{"formula": "Ta₂NbGaB₄", "sg": "No. 156", "xc": "r2SCAN", "magnetic moment [μB/atom]": 0.00}
{"formula": "KLiTe", "sg": "Pnma", "xc": "HSE06+D3", "magnetic moment [μB/atom]": 0.00}
{"formula": "KTi₃O₅N", "sg": "No. 63", "xc": "r2SCAN+rVV10", "magnetic moment [μB/atom]": 0.00}
{"formula": "TlWO₃", "sg": "No. 221", "xc": "PBEsol", "magnetic moment [μB/atom]": 0.00}
{"formula": "WI₂F₆", "sg": "No. 12", "xc": "optB86b-vdW", "magnetic moment [μB/atom]": 0.00}
{"formula": "Rb₃GaO₃", "sg": "No. 12", "xc": "HSE06", "magnetic moment [μB/atom]": 0.00}
{"formula": "ZnWN2", "sg": "R3m", "xc": "r2SCAN+rVV10", "magnetic moment [μB/atom]": 0.00}
{"formula": "Ba6Ti5GeO18", "sg": "Amm2", "xc": "r2SCAN+rVV10", "magnetic moment [μB/atom]": 0.00}
{"formula": "SbS₃F₅", "sg": "No. 5", "xc": "r2SCAN", "magnetic moment [μB/atom]": 0.00}
{"formula": "CsKCd₃O₄", "sg": "No. 8", "xc": "r2SCAN", "magnetic moment [μB/atom]": 0.00}
{"formula": "Ni₂GeAs", "sg": "No. 187", "xc": "r2SCAN", "magnetic moment [μB/atom]": 0.00}
{"formula": "LiCuGeS₃", "sg": "No. 36", "xc": "r2SCAN", "magnetic moment [μB/atom]": 0.00}
{"formula": "NbNiGe", "sg": "Pnma", "xc": "r2SCAN", "magnetic moment [μB/atom]": 0.00}
{"formula": "CaInSnH", "sg": "No. 156", "xc": "r2SCAN+rVV10", "magnetic moment [μB/atom]": 0.00}
{"formula": "arsenic tritelluride", "sg": "No. 14", "xc": "r2SCAN", "magnetic moment [μB/atom]": 0.00}
{"formula": "AuBr", "sg": "P42/ncm", "xc": "HSE06+D3", "magnetic moment [μB/atom]": 0.00}
{"formula": "Cs₂TeS₂", "sg": "No. 44", "xc": "r2SCAN+rVV10", "magnetic moment [μB/atom]": 0.00}
{"formula": "Th3CSb", "sg": "Cmcm", "xc": "r2SCAN", "magnetic moment [μB/atom]": 0.00}
{"formula": "LiMgHg2", "sg": "Fm-3m", "xc": "r2SCAN", "magnetic moment [μB/atom]": 0.00}
{"formula": "ThAl₂C₂", "sg": "No. 164", "xc": "vdW-DF-cx", "magnetic moment [μB/atom]": 0.00}
{"formula": "RbPtTl₄Te₂", "sg": "No. 123", "xc": "r2SCAN+rVV10", "magnetic moment [μB/atom]": 0.00}
{"formula": "chalcopyrite TlCuTe₂", "xc": "r2SCAN+rVV10", "magnetic moment [μB/atom]": 0.00}
{"formula": "Pa2O3N", "sg": "P-4m2", "xc": "r2SCAN", "magnetic moment [μB/atom]": 0.17}
{"formula": "Ta₂₂Cd₅C₂₂", "sg": "No. 139", "xc": "r2SCAN", "magnetic moment [μB/atom]": 0.00}